With r²SCAN+rVV10, we obtain for a gain peak (mostly the bend of OH bonded to Hf and Si) in the infrared difference spectrum (after less before, reacting groups only, field normal to the surface, 20 cm-1 line width) of the step O-HfCl3* + H → O-HfCl2* + HCl (earlier: HfCl4 binds at O-H and loses Cl as HCl) on α-cristobalite SiO2(101) with 4.9 single silanols per nm² (1.6 nm² cell) (remark: not checked against measurements; the product may have lower forms) an increase in IIR per cell, reported as one line of the same peak amplitude of 120 km/mol. Calculations on a gain peak (mostly the antisymmetric deformation of CH3 bonded to Si) in the infrared difference spectrum (after less before, reacting groups only, field normal to the surface, 20 cm-1 line width) of the step SiH3CH3(g) → SiH2CH3* + H* (at the two atoms of one dimer (bare Si and bare Si)) on clean (2 × 1) Si(001) surface (2.4 nm² surface cell) with r²SCAN+rVV10 (remark: not checked against measurements; the product may have lower forms) yield an increase in IIR per cell, reported as one line of the same peak amplitude of 3.0 km/mol.